DFT results

[RPBE on rescaled r2SCAN geometries] CoSi2 [Fm-3m], cleavage through a sheet of Mn on Co sites in the (111) plane, fluorite-type structure, 2.05 Mn per nm² or 1 per 4 primitive cells of the plane, neutral cell, cut between atomic planes 1.53 Å apart, with Si outermost on both sides (remark: not checked against measurements): change in the relaxed work of separation per Mn atom (its segregation energy from the crystal to the new surface, negative if it embrittles) = -0.14 eV, relative change in the relaxed work of separation (from the pure crystal's) = -1.8 %, relaxed work of separation (both faces together) = 2.58 J/m²